{"compound": "MgTaN₂", "space_group": "R-3m", "method": "DFT (r2SCAN)", "E_form [eV/atom]": -1.27}
{"compound": "Ta₃NbVN₅", "space_group": "P3m1", "method": "r2SCAN+SOC", "E_form [eV/atom]": -1.30}